{"compound": "C2TaZr", "space_group": "P4/mmm", "system": "1/1 superlattice", "method": "DFT (PBEsol)", "ρph(300 K) along c [μΩ-cm]": 14.02, "electron-phonon mass enhancement parameter λ": 0.578, "mean free path of electrons at 300 K [nm]": 6.440}